HSE06 ΔSCF on r²SCAN+rVV10 geometries gives a surface F atom (bonded to Al; accepting an H bond from N; 0.1 Å below the adsorbate-free surface's top heavy atom; F-Al 1.68 Å) beside intact adsorbed NH3 on AlN(0001) surface with three F atoms per four surface Al atoms (surface coverage 1.00 nm⁻²) (remark: its lab check passed, but had no case like this; the slab has an unscreened polarization field; the slab's own field lowers the top's lines by roughly 0.55 eV against the substrate's; a bond of the surface opens) a F 1s binding energy (referenced to the vacuum level of the adsorbate-free surface, calibrated to one measured line) of 690.94 eV.
PBE0-D3(BJ)//ωB97X-D3(BJ) predicts that the gas-phase reaction between Si(OCH3)4 and CH3 yielding Si(OCH2)(OCH3)3 and CH4 by abstraction has a H(products) − H(reactants) at 298 K of -36.0 kJ mol⁻¹.